First-principles data

Calculations on HfNbMo2 (P4/mmm) with HSE yield a theoretical bandgap energy of 0.00 eV.